{"formula": "Pd4RuTa", "sg": "F-43m", "xc": "PBEsol", "calculated bandgap energy [eV]": 0.00}
{"formula": "FeMgPd6", "sg": "P4/mmm", "xc": "PBEsol+SOC", "calculated bandgap energy [eV]": 0.00}
{"formula": "C4HfSi3", "sg": "Amm2", "case": "ordered, space group Imm2, 42% unlike pairs", "xc": "GW (G0W0 from r²SCAN)", "calculated bandgap energy [eV]": 1.66}
{"formula": "InScTe3", "sg": "Cmc21", "case": "-4.5% strain along the [100] axis, no transverse cell relaxation", "xc": "LDA", "remark": "doubtful: the gap is so narrow that the bands may be crossed or inverted", "calculated bandgap energy [eV]": 0.11}
{"formula": "β-krypton(II) fluoride", "case": "P = 4 GPa", "xc": "B1WC", "calculated bandgap energy [eV]": 4.53}
{"formula": "Bi2Te3 (dibismuth tritelluride)", "sg": "C2/m", "case": "P = 2 GPa", "xc": "optPBE-vdW", "calculated bandgap energy [eV]": 0.00, "measured": "Bi2Te3 (phase not stated) at ambient pressure: band gap 0.15 eV (approximate value)"}
{"formula": "BiCs2S4Y", "sg": "P2/m", "xc": "HSE06", "calculated bandgap energy [eV]": 2.63}
{"formula": "Al4Ru5Ti", "sg": "P4/mmm", "case": "P = 10 GPa", "xc": "HSE06", "calculated bandgap energy [eV]": 0.00}
{"formula": "Ni8Zr", "sg": "I4/mmm", "xc": "PBEsol+SOC", "calculated bandgap energy [eV]": 0.00}
{"formula": "ordered HgSe0.75Te0.25", "sg": "R3m", "case": "under biaxial strain of +1% in the (0001) plane", "xc": "AM05", "calculated bandgap energy [eV]": 0.00}
{"formula": "ordered Mg0.25Cd0.75S0.25Se0.75", "sg": "P3m1", "case": "under biaxial strain of -1.5% in the (0001) plane", "xc": "PBEsol", "calculated bandgap energy [eV]": 0.93}
{"formula": "LiO8P3", "sg": "C2/m", "case": "fixed LiAs3O8 cell", "xc": "LDA", "calculated bandgap energy [eV]": 2.33}
{"formula": "CsNa2SbSe4", "sg": "I-42m", "case": "uniaxial strain ∥ [100]: -0.8%", "xc": "HSE06", "calculated bandgap energy [eV]": 2.73}
{"formula": "ordered In0.4Al0.6As0.6P0.4", "sg": "Imm2", "xc": "r2SCAN", "calculated bandgap energy [eV]": 1.59}
{"formula": "CrCuPd6", "sg": "P4/mmm", "xc": "r2SCAN", "remark": "not the ground state", "calculated bandgap energy [eV]": 0.00}
{"formula": "AgCo2S4", "sg": "Fd-3m", "xc": "HSE12s", "calculated bandgap energy [eV]": 0.00}